Simulation summary

CdZnTeS (space group R3m) was studied in r²SCAN+rVV10 with the gap of HSE06, with independent particles, where its n_max at 1550 nm equals 2.56. Within Meep, on r²SCAN with the gap of HSE06, PbHfS3 (space group Pnma, No. 62) is found to have an extinction ratio of the wire-grid polariser at a wavelength of 193 nm of 24.7 dB and a transmittance of the wire-grid polariser at a wavelength of 193 nm of 29 %.